DFT results

We ran HSE on Bi substituting for Sb (site 3 of 5) in Ga4Al2AsSb5 (P3m1) (1 in 20) and found that its calculated HOMO-LUMO energy gap ΔE_HL is 0.196 eV. When a neutral vacancy on the indium sublattice (VIn) (next to 1 As and 3 Sb) in AsGa2InSb2 (Pm, #6) (supercell of 24 atoms) is calculated with AM05, the calculated HOMO-LUMO energy gap ΔE_HL is 0.000 eV. When MgS2Te2Zn3 (P3m1, #156) is calculated with GGA-PBEsol, the calculated HOMO-LUMO energy gap ΔE_HL is 0.088 eV. We ran GGA-PBEsol on a lead substitutional on aluminum (PbAl) in AgAlO4Zn2 (I-42m, #121) (1 out of 4) and found that its calculated HOMO-LUMO energy gap ΔE_HL is 0.000 eV. We ran MS-B86bl on HgPb2Sr4 (R-3m, #166) and found that its calculated HOMO-LUMO energy gap ΔE_HL is 0.107 eV. When a neutral vacancy on the phosphorus sublattice (VP) (site 4 of 6) in AsIn8P6Sb (Pm, #6) (supercell of 32 atoms) is calculated with r²SCAN, the calculated HOMO-LUMO energy gap ΔE_HL is 0.000 eV. When Se substituting for P (site 3 of 3) in In7NP6 (Cm) (1 in 12) is calculated with HSE, the calculated HOMO-LUMO energy gap ΔE_HL is 0.000 eV. When a neutral Sn-on-Se antisite in a sheet of Pd5SnSe2 (32-atom cell) is calculated with r²SCAN, the calculated HOMO-LUMO energy gap ΔE_HL is 0.000 eV. We ran SOGGA on a tellurium substitutional on phosphorus (TeP) in FePSe (P21/c, #14) (1 out of 12) and found that its calculated HOMO-LUMO energy gap ΔE_HL is 0.000 eV. When Hf substituting for Cu in stannite Cu2ZnSiTe4 (I-42m) (1 in 10) is calculated with HSE (remark: doubtful: the run may have ended in a false, metastable or unconverged electronic or spin state), the calculated HOMO-LUMO energy gap ΔE_HL is 0.000 eV. We ran HSE on an indium substitutional on palladium (InPd) in Ba5Pd2Sn (Fmmm, #69) (1 out of 8) and found that its calculated HOMO-LUMO energy gap ΔE_HL is 0.000 eV. When a hafnium substitutional on chromium (HfCr) in C40 CrSi2 (1 out of 9) is calculated with r2SCAN+rVV10, the calculated HOMO-LUMO energy gap ΔE_HL is 0.044 eV. When Sb15Y (R3m, #160) is calculated with r²SCAN, the calculated HOMO-LUMO energy gap ΔE_HL is 0.000 eV. We ran DD-r2SCANH on a lanthanum substitutional on radium (LaRa) in rock-salt ORa (1 out of 16) and found that its calculated HOMO-LUMO energy gap ΔE_HL is 0.000 eV. We ran GGA-PBEsol on a neutral vacancy on the germanium sublattice (VGe) (site 1 of 2) in Ge2Si5Sn (Pmm2, #25) (supercell of 32 atoms) and found that its calculated HOMO-LUMO energy gap ΔE_HL is 0.000 eV. We ran DFT-LDA on Hg3ZnS2Se2 (Pmm2) and found that its calculated HOMO-LUMO energy gap ΔE_HL is 0.000 eV. We ran r²SCAN on a neutral Sn-on-S antisite (site 1 of 2) in Cu2CdSnS3Se (Cm) (32-atom cell) and found that its calculated HOMO-LUMO energy gap ΔE_HL is 0.000 eV. When Ti substituting for Zn (site 2 of 2) in 4H-ZnS (P63mc) (1 in 16) is calculated with DSH, the calculated HOMO-LUMO energy gap ΔE_HL is 2.440 eV, the total spin moment per cell is 2 μB and the max. atomic spin moment m_s is 1.608 μB. When cinnabar CdTe is calculated with WC, the calculated HOMO-LUMO energy gap ΔE_HL is 0.157 eV. When a neutral vacancy on the gallium sublattice (VGa) (site 1 of 2) in Ga2In5PSb6 (Cm, #8) (supercell of 42 atoms) is calculated with HSE, the calculated HOMO-LUMO energy gap ΔE_HL is 0.000 eV. When a neutral vacancy on the aluminum sublattice (VAl) (site 1 of 2) in Al3As5B2 (I-4m2, #119) (supercell of 50 atoms) is calculated with DFT-LDA, the calculated HOMO-LUMO energy gap ΔE_HL is 0.000 eV. We ran GGA-PBEsol on a neutral vacancy on the phosphorus sublattice (VP) (site 3 of 4) in Al4AsP3 (Amm2, #38) (supercell of 32 atoms) and found that its calculated HOMO-LUMO energy gap ΔE_HL is 0.000 eV. We ran HSE on chalcopyrite CuTlS2 (I-42d) and found that its calculated HOMO-LUMO energy gap ΔE_HL is 0.043 eV. We ran HSE on a selenium substitutional on oxygen (Se_O) (site 2 of 3) in O8P2SrV (C2/m, #12) (1 out of 24) and found that its calculated HOMO-LUMO energy gap ΔE_HL is 1.747 eV, its total spin moment per cell is 3 μB and its max. atomic spin moment m_s is 0.861 μB.